We ran OFR2 on In2Al3As3P2 (Imm2) and found that its effective mass of electrons is 0.13 mₑ. When monoclinic C2H8N2 (P2_1/c) (pressure: 2 GPa) is calculated with rVV10, the effective mass of electrons is 0.59 mₑ. We ran GLLB-SC on C4H5N3Se (P-1) (on the lattice of C4H5N3S) (remark: doubtful) and found that its effective mass of electrons is 2.42 mₑ. We ran mBEEF on CoAsO4 (C2/m) and found that its effective mass of electrons is 1.13 mₑ. We ran DFT-LDA on cubic CsVCl6 (F-43m) and found that its effective mass of electrons is 1.20 mₑ. When delafossite CuGaO2 (R-3m) ([1-100]–[0001] shear strain: +2.25%) is calculated with PBEsol+D3, the effective mass of electrons is 0.44 mₑ. When WMo2Se4Te2 (P3m1) is calculated with r2SCAN+D3(BJ), the effective mass of electrons is 0.68 mₑ. We ran rev-vdW-DF2 on triclinic TiSOCl6 (P-1) (under biaxial strain of -3% in the (001) plane) and found that its effective mass of electrons is 2.42 mₑ. When orthorhombic LaTaN2O (Fmmm) (ε_[100] = +1.5%, uniaxial) is calculated with DFT (PBEsol), the effective mass of electrons is 0.34 mₑ. We ran OFR2 on rhombohedral HgAsP (R3m) and found that its effective mass of electrons is 0.23 mₑ. When hexagonal W2MoSe6 (P-6m2) (under biaxial strain of +1.5% in the (0001) plane) is calculated with rev-vdW-DF2 (remark: doubtful), the effective mass of electrons is 0.77 mₑ. When orthorhombic MgCd3Se2Te2 (Cmm2) is calculated with DFT-LDA, the effective mass of electrons is 0.08 mₑ.